DFT results

| compound | space group | case | theory | result |
|---|---|---|---|---|
| Sr2LuSbO6 | R-3 | - | HSE06 hybrid DFT | volume 13.8 Å³/atom |
| tetragonal Au2 Ge2 Li3 Lu1 | P-4m2, no. 115 | - | r2SCAN meta-GGA | energy of formation -0.56 eV/atom |
| LiGaO2 | Pna21 | temperature: 1600 | PET-MAD, by classical dynamics at 300 K | linear thermal expansion at 300 K in dynamics under a universal potential 13.9 10⁻⁶/K |
| monoclinic I6 K2 Os1 | P2_1/c, no. 14 | - | r2SCAN+rVV10 | volume 37.2 Å³/atom |